Q: What does transition-state theory on optB88-vdW//r2SCAN+rVV10 give for the reaction Ru(acac)2(CO)2 → Ru(acac)(CO)2* + acac* (Ru(acac)2(CO)2 = bis(acetylacetonato)dicarbonylruthenium) at a full inhibitor layer of acetic acid (bound by AcOH → C2H3O2* + ½ H2; 7.6 per nm²) on clean (0001) facet of Ru (1.57 nm² cell, gas at 10 Pa) (remark: not checked against measurements; a surface atom is drawn up, over an unknown barrier; from a constrained structure, not a true saddle; with estimated vibrations)?
A: The log10 of the rate constant of the reaction from the adsorbed state in s⁻¹ (250 °C) is -55.3.

Q: What does transition-state theory on r2SCAN+rVV10 give for the reaction Ru(tmm)(CO)3 → C7H5O3Ru* + H* (by C-H scission, and then H2O leaves to the gas; Ru(tmm)(CO)3 = tricarbonyl(trimethylenemethane)ruthenium) at a full inhibitor layer of 3-hexyne (bound by hexyne + H* → C6H11*; 2.8 per nm²), less one molecule per cell, on wz-CoO(0001) with 5.7 bridging OH nm⁻², as a model of the native oxide on cobalt (1.40 nm² cell, gas at 10 Pa) (remark: not checked against measurements; from a constrained structure, not a true saddle; the highest top is that of the by-product's leaving; the true top may be higher; with estimated vibrations)?
A: The log10 of the net rate per site in s⁻¹, ignoring competing reactions (150 °C) is -15.8, the log10 of the net rate per site in s⁻¹, ignoring competing reactions (250 °C) is -12.9 and the log10 of the net rate per site in s⁻¹, ignoring competing reactions (350 °C) is -11.0.

Q: What does transition-state theory on rev-vdW-DF2//r2SCAN+rVV10 give for MoCl5 adsorbed on a full inhibitor layer of butylphosphonic acid (bound by BuPO3H2 → PC4H10O3* + ½ H2; 5.4 per nm²), less one molecule per cell, on clean (0001) facet of Co (1.47 nm² cell, gas at 10 Pa) (remark: not checked against measurements; each molecule is taken to wait as the bound ion; it binds more strongly between the inhibitors; the adsorbed precursor is ionized, so this holds only at about one per cell; with estimated vibrations)?
A: The log10 of the equilibrium fractional coverage by the intact molecule, ignoring reactions (400 °C) is -5.0.

Task: estimate the r2SCAN+rVV10 result for the reaction Si-H* + Hf(MeCp)2Me(OMe) → Si-Hf(MeCp)2(OMe)* + CH4 (Hf(MeCp)2Me(OMe) = methoxo(methyl)bis(methylcyclopentadienyl)hafnium) on 2×1 reconstruction of Si(100) with one NH2 and one H coadsorbed on each dimer and NH2 at the same end of every dimer in a row (1.18 nm² cell).
Answer: length of the new Hf-Si bond in the product 2.93 Å